First-principles data

Task: estimate the r2SCAN molecular dynamics result for the recoil ejection of Sr from the surface of bare tetragonal SrTiO3(001), SrO-ended (kick along the outward normal to the Sr atom, which has 8 Sr-O bonds to the surface and lies 0.19 Å below the highest atom, 1.21 nm² cell at 0 K, one trajectory after a recoil of 11.77 eV).
Answer: kinetic energy of the Sr along the normal (at 102.47 fs) 1.57 eV, kinetic energy of the Sr along the normal (at 132.47 fs) 0.94 eV and kinetic energy of the Sr along the normal (at 171.47 fs) 0.69 eV